First-principles data

BaAg₂SnSe₄ (barium silver tin selenide) (Ama2) | r²SCAN+rVV10 | number of electrons in occupied 5p states per Sn atom 2.1 | number of electrons in occupied 4p states per Se atom 4.8 | occupied Se 4p band centre relative to the VBM -2.54 eV
NiMn₂Te₂ (nickel manganese telluride) (Ibam) | r²SCAN+rVV10 | number of electrons in occupied 3d states per Ni atom 9.0 | occupied Ni 3d band centre relative to the VBM -1.93 eV | number of electrons in occupied 3d states per Mn atom 5.4 | occupied Mn 3d band centre relative to the VBM -3.84 eV | number of electrons in occupied 5s states per Te atom 1.8 | occupied Te 5s band centre relative to the VBM -12.62 eV
ZnMn₂S₄ (zinc manganese sulfide) (Fd3̄m) | r2SCAN | number of electrons in occupied 3d states per Zn atom 10 | zinc 3d band centre (filled states only, Fermi level at zero) -7.23 eV | number of electrons in occupied 3d states per Mn atom 5.2 | manganese 3d band centre (filled states only, Fermi level at zero) -3.62 eV | number of electrons in occupied 3p states per S atom 4.9 | sulfur 3p band centre (filled states only, Fermi level at zero) -3.56 eV
BaFe2(SeO3)4 (P2/c) | r²SCAN+U | number of electrons in occupied 5p states per Ba atom 6.0 | occupied Ba 5p band centre relative to the VBM -10.65 eV | number of electrons in occupied 3d states per Fe atom 5.6 | occupied Fe 3d band centre relative to the VBM -5.78 eV | number of electrons in occupied 4p states per Se atom 2.1 | occupied Se 4p band centre relative to the VBM -4.83 eV
BaPtSn₂Si (barium platinum tin silicide) (I4mm) | r2SCAN | number of electrons in occupied 5p states per Sn atom 2.8 | tin 5p band centre (filled states only, Fermi level at zero) -3.30 eV | number of electrons in occupied 3p states per Si atom 3.0 | silicon 3p band centre (filled states only, Fermi level at zero) -3.11 eV
TbRhSb (Pnma) | r2SCAN | number of electrons in occupied 5p states per Sb atom 3.5 | antimony 5p band centre (filled states only, Fermi level at zero) -3.61 eV
Sr2ZnTaO6 (C2/m) | r2SCAN | number of electrons in occupied 3d states per Zn atom 9.8 | zinc 3d band centre (filled states only, Fermi level at zero) -4.81 eV | number of electrons in occupied 5d states per Ta atom 2.4 | tantalum 5d band centre (filled states only, Fermi level at zero) -3.48 eV | number of electrons in occupied 2p states per O atom 5.1 | oxygen 2p band centre (filled states only, Fermi level at zero) -2.00 eV
CsRh2As2 (I4/mmm) | r2SCAN | number of electrons in occupied 4p states per As atom 3.6 | arsenic 4p band centre (filled states only, Fermi level at zero) -4.13 eV